DFT-PBEsol predicts that Sc5In3N8 (space group R-3m) (remark: without LO-TO splitting) has a top zone-centre optical mode of 627 cm^-1. DFT-PBEsol predicts that In<sub>4</sub>P<sub>3</sub>As (space group R3m, no. 160) (remark: without LO-TO splitting) has a top zone-centre optical mode of 324 cm^-1. r2SCAN+D3(BJ)-ATM gives ScAuS2 (space group P3m1) (remark: without LO-TO splitting) a top zone-centre optical mode of 392 cm^-1. DFT-r2SCAN predicts that InAlPdBa (space group R3m, no. 160) (on the lattice of BaPdZnIn) (remark: without LO-TO splitting) has a top zone-centre optical mode of 265 cm^-1. DFT-r2SCAN gives InPdPtSc (space group F-43m, no. 216) (-3.6% biaxial strain in the (111) plane) (remark: without LO-TO splitting) a top zone-centre optical mode of 245 cm^-1. DFT-HSE06 predicts that cubic Laves phase Cr<sub>2</sub>Ta (-2% uniaxial strain along [111]) (remark: without LO-TO splitting) has a top zone-centre optical mode of 423 cm^-1. DFT-PBEsol predicts that AlKPH (space group P6<sub>3</sub>mc, no. 186) (remark: without LO-TO splitting) has a top zone-centre optical mode of 1645 cm^-1. DFT-HSE06 gives Co4Al3Si (space group P4/mmm) (remark: doubtful; without LO-TO splitting) a top zone-centre optical mode of 388 cm^-1. PET-MAD-S 1.6 (machine-learned potential) predicts that In<sub>3</sub>AlNP<sub>3</sub> (space group Cm, no. 8) (+3.6% shear strain between [100] and [010]) (remark: without LO-TO splitting) has a top zone-centre optical mode of 644 cm^-1. DFT-r2SCAN gives Zr<sub>3</sub>GeO<sub>8</sub> (space group I-42m, no. 121) (remark: without LO-TO splitting) a top zone-centre optical mode of 763 cm^-1. PET-OMat-S (machine-learned potential) gives Ni5Cd (space group P4/mmm) (remark: without LO-TO splitting) a top zone-centre optical mode of 260 cm^-1. MACE-MPA-0 (machine-learned potential) gives K2H2Se (space group C2/c) (remark: without LO-TO splitting) a top zone-centre optical mode of 4267 cm^-1. DFT-r2SCAN predicts that YLaMg<sub>4</sub> (space group F-43m, no. 216) (-4.5% biaxial strain in the (110) plane) (remark: without LO-TO splitting) has a top zone-centre optical mode of 352 cm^-1. SOGGA predicts that SnPd<sub>2</sub>Y (space group Fm-3m, no. 225) (remark: without LO-TO splitting) has a top zone-centre optical mode of 179 cm^-1. DFT-r2SCAN predicts that Bi2O2Se (space group I4/mmm) (remark: without LO-TO splitting) has a top zone-centre optical mode of 435 cm^-1. DFT-HSE06 predicts that AlCaF<sub>6</sub> (space group Fm-3m, no. 225) (+1.5% uniaxial strain along [111]) (remark: without LO-TO splitting) has a top zone-centre optical mode of 587 cm^-1.